DFT results

According to SCAN+rVV10, Cl substituting for C in CV2 (P-3m1) (1 in 9) (remark: doubtful: it includes the strain energy of another functional's geometry) has a ΔE_sub of 3.03 eV.
According to SevenNet-0 (machine-learned potential), F at the O position (F_O) (site 4 of 5) in BaSrTa2O7 (Immm, No. 71) (on 1 of 28 sublattice sites) has a ΔE_sub of 0.02 eV.
At the SG4 level, S at the B position (S_B) (10-fold site) in Mo5B3 (Fmmm, No. 69) (on 1 of 12 sublattice sites) shows a ΔE_sub of 0.64 eV.
At the SG4 level, Se at the Te position (Se_Te) (site 3 of 6) in MgHg2Te3 (P3m1, No. 156) (on 1 of 18 sublattice sites) shows a ΔE_sub of -0.27 eV.
At the HSE06 level, Na at the Ca position (Na_Ca) in orthorhombic CaSnO3 (on 1 of 8 sublattice sites) (remark: doubtful: it includes the strain energy of another functional's geometry) shows a ΔE_sub of 5.88 eV.
At the LDA level, As substituting for Ge in GaGeSb (P-3m1) (1 in 8) (remark: doubtful: it includes the strain energy of another functional's geometry) shows a ΔE_sub of 0.45 eV.
At the MACE-MPA-0 (machine-learned potential) level, In at the Mg position (In_Mg) in MgYAu2 (Fm-3m, No. 225) (on 1 of 8 sublattice sites) shows a ΔE_sub of 0.14 eV.
At the r2SCAN level, Y substituting for Ca in CaCo4P2 (P42/mnm) (1 in 4) shows a ΔE_sub of -1.06 eV.
At the AM05 level, Bi at the Sb position (Bi_Sb) (site 2 of 3) in ordered In0.5Al0.5P0.25Sb0.75 (P1, No. 1) (on 1 of 12 sublattice sites) (remark: doubtful: it includes the strain energy of another functional's geometry) shows a ΔE_sub of 0.49 eV.
According to r2SCAN, Ge at the Al position (Ge_Al) in B20 PtAl (on 1 of 16 sublattice sites) has a ΔE_sub of 1.68 eV.
At the r2SCAN+rVV10 level, Ni at the Cu position (Ni_Cu) in BaCu2O2 (I41/amd, No. 141) (on 1 of 12 sublattice sites) shows a ΔE_sub of 0.43 eV.
According to rev-vdW-DF2, K substituting for Sr in SrZnF5 (C2/c) (1 in 4) (remark: doubtful: it includes the strain energy of another functional's geometry) has a ΔE_sub of 6.65 eV.
According to optB88-vdW, Ga substituting for Ge (next to 2 Ge and 2 Si) in Sn2Ge3Si7 (Cm) (1 in 9) (remark: doubtful: it includes the strain energy of another functional's geometry) has a ΔE_sub of 0.21 eV.
According to HSE06, Ga at the Al position (Ga_Al) in Ti2AlN MAX phase (on 1 of 8 sublattice sites) (remark: doubtful: it includes the strain energy of another functional's geometry) has a ΔE_sub of -0.10 eV.
According to PBEsol, In at the Ti position (In_Ti) (site 2 of 2) in La4Ti3O12 (R-3, No. 148) (on 1 of 6 sublattice sites) has a ΔE_sub of 7.29 eV.
According to LDA, As at the Te position (As_Te) (site 3 of 4) in Cd3SeTe2 (Cm, No. 8) (on 1 of 12 sublattice sites) (remark: doubtful: it includes the strain energy of another functional's geometry) has a ΔE_sub of 1.36 eV.